{"compound": "TlAsSe3(100) slab", "space_group": "No. 4", "system": "19.1 Å film", "method": "PBEsol", "mean distance to the nearest neighbour [Å]": 2.519, "distance between the film's outermost nuclei [Å]": 18.06, "shortest distance between two atoms [Å]": 2.319}
{"compound": "Pd4Sn(100) slab", "space_group": "No. 43", "system": "4.8 Å film", "method": "r2SCAN", "mean distance to the nearest neighbour [Å]": 2.716, "distance between the film's outermost nuclei [Å]": 2.397, "shortest distance between two atoms [Å]": 2.714}
{"compound": "SnInS2Br", "space_group": "No. 11", "system": "atomically thin sheet, 2 layers", "method": "r²SCAN+rVV10", "mean distance to the nearest neighbour [Å]": 2.507, "height between the outermost atoms [Å]": 12.83, "mean spacing of the layers [Å]": 6.486}
{"compound": "W4Mn(100) slab", "space_group": "No. 87", "system": "6.9 Å film", "method": "r2SCAN", "mean distance to the nearest neighbour [Å]": 2.624, "distance between the film's outermost nuclei [Å]": 5.983, "shortest distance between two atoms [Å]": 2.530}
{"compound": "SnAs", "system": "(10-10) film, about 10 Å thick, with P for the outermost As", "method": "PBEsol", "mean distance to the nearest neighbour [Å]": 2.794, "height between the outermost atoms [Å]": 8.768, "distance from a replaced site to the nearest atom of the rest of the film [Å]": 2.749}
{"compound": "LaTiIr2Ga(100) slab", "space_group": "No. 119", "system": "4.1 Å film", "method": "r2SCAN", "mean distance to the nearest neighbour [Å]": 2.542, "distance between the film's outermost nuclei [Å]": 2.061, "shortest distance between two atoms [Å]": 2.423}
{"compound": "PtPd8Sn2", "system": "(001) slab, about 12 Å thick (on the ordered crystal's own axes), with Au for the outermost Pd", "method": "PBEsol", "mean distance to the nearest neighbour [Å]": 2.699, "height between the outermost atoms [Å]": 10.30, "distance from a replaced site to the nearest atom of the rest of the film [Å]": 2.710}
{"compound": "CdS(11-20) slab", "space_group": "No. 160", "system": "8.2 Å film", "method": "HSE06", "mean distance to the nearest neighbour [Å]": 2.480, "distance between the film's outermost nuclei [Å]": 6.585, "shortest distance between two atoms [Å]": 2.450}
{"compound": "Hf4NiSi(101) slab", "space_group": "No. 124", "system": "8.0 Å film", "method": "r2SCAN", "mean distance to the nearest neighbour [Å]": 2.631, "distance between the film's outermost nuclei [Å]": 6.606, "shortest distance between two atoms [Å]": 2.488}
{"compound": "MnFe6Ge6", "space_group": "P6/mmm", "system": "(10-11) surface, 11.3 Å film", "method": "PBEsol", "mean distance to the nearest neighbour [Å]": 2.422, "distance between the film's outermost nuclei [Å]": 10.19, "shortest distance between two atoms [Å]": 2.299}
{"compound": "Cr5Rh(101) slab", "space_group": "No. 123", "system": "10.8 Å film", "method": "PBEsol", "remark": "doubtful", "mean distance to the nearest neighbour [Å]": 2.384, "distance between the film's outermost nuclei [Å]": 9.782, "shortest distance between two atoms [Å]": 2.149}
{"compound": "Na4InBr5", "space_group": "I4/m", "system": "(100) surface, 19.2 Å film", "method": "HSE06", "mean distance to the nearest neighbour [Å]": 2.932, "distance between the film's outermost nuclei [Å]": 18.14, "shortest distance between two atoms [Å]": 2.808}
{"compound": "Ca2ZnNAs(010) slab", "space_group": "No. 11", "system": "3.8 Å film", "method": "HSE06", "mean distance to the nearest neighbour [Å]": 2.154, "distance between the film's outermost nuclei [Å]": 2.496, "shortest distance between two atoms [Å]": 1.909}
{"compound": "Zr2Ni7(001) slab", "space_group": "No. 12", "system": "11.9 Å film", "method": "r2SCAN", "mean distance to the nearest neighbour [Å]": 2.445, "distance between the film's outermost nuclei [Å]": 10.01, "shortest distance between two atoms [Å]": 2.324}
{"compound": "MgAgCu2(100) slab", "space_group": "No. 139", "system": "9.6 Å film", "method": "r2SCAN", "mean distance to the nearest neighbour [Å]": 2.637, "distance between the film's outermost nuclei [Å]": 8.029, "shortest distance between two atoms [Å]": 2.566}
{"compound": "Ta2NbW2Mo4(100) slab", "space_group": "No. 12", "system": "19.3 Å film", "method": "r2SCAN", "mean distance to the nearest neighbour [Å]": 2.703, "distance between the film's outermost nuclei [Å]": 18.30, "shortest distance between two atoms [Å]": 2.543}
{"compound": "CoPt4(10-11) slab", "space_group": "No. 166", "system": "9.4 Å film", "method": "PBEsol", "mean distance to the nearest neighbour [Å]": 2.590, "distance between the film's outermost nuclei [Å]": 8.626, "shortest distance between two atoms [Å]": 2.504}
{"compound": "YAgCu(110) slab", "space_group": "No. 107", "system": "7.5 Å film", "method": "r2SCAN", "mean distance to the nearest neighbour [Å]": 2.793, "distance between the film's outermost nuclei [Å]": 5.306, "shortest distance between two atoms [Å]": 2.743}
{"compound": "Pd4AuSn(100) slab", "space_group": "No. 12", "system": "4.2 Å film", "method": "r2SCAN", "mean distance to the nearest neighbour [Å]": 2.693, "distance between the film's outermost nuclei [Å]": 2.648, "shortest distance between two atoms [Å]": 2.648}
{"compound": "Ca2AlBiO6(010) slab", "space_group": "No. 14", "system": "5.6 Å film", "method": "HSE06", "mean distance to the nearest neighbour [Å]": 1.950, "distance between the film's outermost nuclei [Å]": 5.026, "shortest distance between two atoms [Å]": 1.743}
{"compound": "MgYPd", "space_group": "Pnma", "system": "(001) surface, 17.1 Å film", "method": "r2SCAN", "mean distance to the nearest neighbour [Å]": 2.790, "distance between the film's outermost nuclei [Å]": 15.67, "shortest distance between two atoms [Å]": 2.671}
{"compound": "RbVO3", "space_group": "Pbcm", "system": "(010) surface, 5.7 Å film", "method": "r2SCAN", "mean distance to the nearest neighbour [Å]": 1.935, "distance between the film's outermost nuclei [Å]": 4.887, "shortest distance between two atoms [Å]": 1.633}
{"compound": "La3ScZn4(110) slab", "space_group": "No. 123", "system": "9.8 Å film", "method": "r2SCAN", "mean distance to the nearest neighbour [Å]": 2.994, "distance between the film's outermost nuclei [Å]": 8.063, "shortest distance between two atoms [Å]": 2.736}
{"compound": "Mg3Zn2In", "system": "(110) slab, about 9 Å thick (on the ordered crystal's own axes), with Ag for the outermost Mg", "method": "PBEsol", "mean distance to the nearest neighbour [Å]": 2.816, "height between the outermost atoms [Å]": 7.478, "distance from a replaced site to the nearest atom of the rest of the film [Å]": 2.721}
{"compound": "Y2IrGe", "system": "(010) slab, about 8 Å thick (on the ordered crystal's own axes), with Ni for the outermost Ir", "method": "PBEsol", "mean distance to the nearest neighbour [Å]": 2.632, "height between the outermost atoms [Å]": 6.271, "distance from a replaced site to the nearest atom of the rest of the film [Å]": 2.376}
{"compound": "Hf3Si2(100) slab", "space_group": "No. 127", "system": "10.5 Å film", "method": "r2SCAN", "mean distance to the nearest neighbour [Å]": 2.607, "distance between the film's outermost nuclei [Å]": 9.157, "shortest distance between two atoms [Å]": 2.407}
{"compound": "Sr2CuGe2O7(100) slab", "space_group": "No. 113", "system": "8.3 Å film", "method": "r2SCAN", "mean distance to the nearest neighbour [Å]": 1.848, "distance between the film's outermost nuclei [Å]": 6.854, "shortest distance between two atoms [Å]": 1.676}
{"compound": "Si2CGe(110) slab", "space_group": "No. 42", "system": "6.5 Å film", "method": "r2SCAN", "mean distance to the nearest neighbour [Å]": 1.888, "distance between the film's outermost nuclei [Å]": 5.381, "shortest distance between two atoms [Å]": 1.773}
{"compound": "Ti2Al", "system": "(010) slab, about 9 Å thick, with Ga for the outermost Al", "method": "PBEsol", "mean distance to the nearest neighbour [Å]": 2.729, "height between the outermost atoms [Å]": 6.724, "distance from a replaced site to the nearest atom of the rest of the film [Å]": 2.712}
{"compound": "La3GeN(100) slab", "space_group": "No. 127", "system": "7.0 Å film", "method": "r2SCAN", "mean distance to the nearest neighbour [Å]": 2.547, "distance between the film's outermost nuclei [Å]": 6.143, "shortest distance between two atoms [Å]": 2.231}
{"compound": "V7Cr(100) slab", "space_group": "No. 139", "system": "10.4 Å film", "method": "r2SCAN", "mean distance to the nearest neighbour [Å]": 2.475, "distance between the film's outermost nuclei [Å]": 8.251, "shortest distance between two atoms [Å]": 2.405}
{"compound": "TaNbVW", "system": "(110) slab, about 11 Å thick, with Mo for the outermost Nb", "method": "PBEsol", "mean distance to the nearest neighbour [Å]": 2.644, "height between the outermost atoms [Å]": 8.907, "distance from a replaced site to the nearest atom of the rest of the film [Å]": 2.540}